{"formula": "LiLaW2S8", "sg": "I-4", "xc": "HSE06@PBE", "calculated smallest direct gap [eV]": 1.821}